amorphous HfO2 film surface with an areal OH density of 6.7/nm², reaction O-[C6H15Si]* + HfCl4 → O-HfCl3* + [C6H15Si]Cl at a full inhibitor layer of butyl(dimethylamino)dimethylsilane (bound by SiMe2(nBu)(NMe2) + H* → SiC6H15* + C2H7N; 2.5 per nm²), at a gas pressure of 10 Pa, in a 1.19 nm² simulation cell / transition-state theory on r2SCAN+rVV10 (remark: not checked against measurements; one patch of a glass that a learned potential made; with estimated vibrations) / log10 of the net rate per site in s⁻¹ at 150 °C, for this reaction in the absence of competing ones -20.3 / log10 of the net rate per site in s⁻¹ at 250 °C, for this reaction in the absence of competing ones -16.8 / log10 of the net rate per site in s⁻¹ at 350 °C, for this reaction in the absence of competing ones -14.5
amorphous SiO2 film surface with an areal OH density of 4.1/nm², reaction O-[C3H9Si]* + Ni(dmap)2 → O-Ni(dmap)* + [C3H9Si]dmap (Ni(dmap)2 = bis(1-dimethylamino-2-propoxo)nickel) at a full inhibitor layer of (dimethylamino)trimethylsilane (bound by SiMe3(NMe2) + H* → SiC3H9* + C2H7N; 2.8 per nm²), less one molecule per cell,, at a gas pressure of 10 Pa, in a 1.45 nm² simulation cell / transition-state theory on rev-vdW-DF2//r2SCAN+rVV10 (remark: not checked against measurements; its electronic state is in doubt; one patch of a glass that a learned potential made; the slab has a lower form; with estimated vibrations) / log10 of the net rate per site in s⁻¹ at 150 °C, for this reaction in the absence of competing ones -31.3 / log10 of the net rate per site in s⁻¹ at 250 °C, for this reaction in the absence of competing ones -26.4 / log10 of the net rate per site in s⁻¹ at 350 °C, for this reaction in the absence of competing ones -23.0